First-principles data

[r²SCAN+rVV10] Fm-3m Pd(100) on Pm-3m LaAlO3(100), fit 2 (remark: this method failed a lab check: work of separation): work of separation = 1.68 J/m²
[r²SCAN+rVV10] P4/mmm TiAl(110) on P63/mmc YSF(10-10) (remark: this method failed a lab check: work of separation): work of separation = 0.804 J/m²
[r²SCAN+rVV10] monoclinic XeF₃(010) on tetragonal BaTiO₃(100): work of separation = 0.960 J/m², shortest distance across = 1.82 Å, interface dipole = 0.170 eV
[r²SCAN+rVV10] Im-3m V(110) on P63/mmc Ti2AlC(0001): work of separation = 4.56 J/m², shortest distance across = 2.51 Å, contact potential = -0.0825 eV
[r²SCAN+rVV10] NiAl(110) on Ca-ended CaTiO3(010) (orthorhombic perovskite structure) (remark: this method failed a lab check: a work of adhesion's change between two substrates): work of separation = 1.14 J/m², work of adhesion (at most twice the metal's surface energy) = 1.14 J/m², contact angle = 116 degrees
[r²SCAN+rVV10] hexagonal CdS(101̄0) on hexagonal Sc₂O₂S(0001): work of separation = 0.389 J/m², shortest distance across = 2.46 Å, interface dipole = 0.605 eV
[r²SCAN+rVV10] CsCl-type PrMg(100) on cubic PbSe(100) (remark: this method failed a lab check: work of separation): work of separation = 1.63 J/m²
[r²SCAN+rVV10] tetragonal Sr₂TiO₄(110) on hexagonal CdSe(112̄0): work of separation = 0.678 J/m², shortest distance across = 2.22 Å, interface dipole = -1.30 eV
[r²SCAN+rVV10] cubic MgAu(110) on rhombohedral InF₃(101̄4), coincidence cell 4 (remark: this method failed a lab check: work of separation): work of separation = 2.15 J/m²
[r²SCAN+rVV10] hexagonal WSe₂(0001) on B1 MgO(100): work of separation = 0.420 J/m², shortest distance across = 3.09 Å, interface dipole = -0.0904 eV
[r²SCAN+rVV10] cubic YPd₃(111) on rhombohedral RbErO₂(0001) (remark: this method failed a lab check: work of separation): work of separation = 0.396 J/m²
[r²SCAN+rVV10] rhombohedral Al₂O₃(011̄2) on orthorhombic P₂O₅(100): work of separation = 0.400 J/m², shortest distance across = 1.95 Å, interface dipole = 0.942 eV
[r²SCAN+rVV10] cubic HfN(100) on α-Co₂Si(100): work of separation = 4.45 J/m², shortest distance across = 1.90 Å, contact potential = -1.90 eV
[r²SCAN+rVV10] Cmcm SrSn(010) on I4/mcm Ta5Si3(110): work of separation = 1.81 J/m², shortest distance across = 2.78 Å, contact potential = -2.04 eV
[r²SCAN+rVV10] hexagonal Be(0001) on face-centered cubic Ac(111): work of separation = 2.46 J/m², shortest distance across = 2.86 Å, contact potential = 2.26 eV
[r²SCAN+rVV10] Fd-3m YIr2(111) on Fm-3m Cu(111), fit 3: work of separation = 3.51 J/m², shortest distance across = 2.54 Å, contact potential = -1.25 eV
[r²SCAN+rVV10] cubic Xe(110) on cubic ScNiBi(110): work of separation = 0.268 J/m², shortest distance across = 3.23 Å, interface dipole = -1.10 eV
[r²SCAN+rVV10] Pd(001)/ZnGa₂O₄(001) interface (remark: this method failed a lab check: a work of adhesion's change between two substrates): work of separation = 1.46 J/m², work of adhesion (at most twice the metal's surface energy) = 1.46 J/m², contact angle = 108 degrees
[r²SCAN+rVV10] monoclinic Ta₂O₅(110) on cubic KBr(100): work of separation = 0.598 J/m², shortest distance across = 2.56 Å, interface dipole = 1.31 eV
[r²SCAN+rVV10] hexagonal WC(101̄0) on tetragonal InGaSb₂(001) [zincblende (100)] (remark: this method failed a lab check: work of separation): work of separation = 1.72 J/m²
[r²SCAN+rVV10] Pm-3n Nb3Ge(111) on R-3m CsICl2(0001), fit 2 (remark: this method failed a lab check: work of separation): work of separation = 2.46 J/m²
[r²SCAN+rVV10] hexagonal Cd(0001) on B2 NdZn(111): work of separation = 1.86 J/m², shortest distance across = 2.94 Å, contact potential = 1.30 eV
[r²SCAN+rVV10] cubic GeTe(111) on orthorhombic CaSO₄(100): work of separation = 0.216 J/m², shortest distance across = 2.85 Å, interface dipole = 0.0482 eV
[r²SCAN+rVV10] cubic CdS(110) on β-TeO₃(112̄0): work of separation = 1.34 J/m², shortest distance across = 1.67 Å, interface dipole = -0.865 eV
[r²SCAN+rVV10] TiAl3-type NbGa₃(112) on trigonal CaSb₂O₆(101̄2) (remark: this method failed a lab check: work of separation): work of separation = 1.59 J/m²
[r²SCAN+rVV10] cubic Fe(110) on t-HfO₂(101), coincidence cell 3 (remark: this method failed a lab check: work of separation): work of separation = 1.73 J/m²
[r²SCAN+rVV10] B1 MgO(100) on tetragonal AgIn₅Se₈(001): work of separation = 0.430 J/m², shortest distance across = 2.38 Å, interface dipole = -0.321 eV
[r²SCAN+rVV10] body-centered cubic Nb(100) on triclinic HfZrO₄(110) [baddeleyite (110)], coincidence cell 4 (remark: this method failed a lab check: work of separation): work of separation = 2.15 J/m²
[r²SCAN+rVV10] trigonal ZrS₂(0001) on half-Heusler DyNiSb(100), coincidence cell 2: work of separation = 1.30 J/m², shortest distance across = 2.22 Å, interface dipole = 1.65 eV
[r²SCAN+rVV10] K(110)/Ta-terminated Ta₂N(101̄1) interface: work of separation = 1.19 J/m², work of adhesion (at most twice the metal's surface energy) = 0.265 J/m², contact angle = 0 degrees, spacing = 2.22 Å
[r²SCAN+rVV10] P63/mmc NbSe2(0001) on P-6m2 NbN(10-10), fit 2: work of separation = 0.507 J/m², shortest distance across = 3.12 Å, contact potential = 0.156 eV
[r²SCAN+rVV10] orthorhombic Ca₂Ge(100) on marcasite-type OsSb₂(110): work of separation = 1.58 J/m², shortest distance across = 2.79 Å, interface dipole = -2.11 eV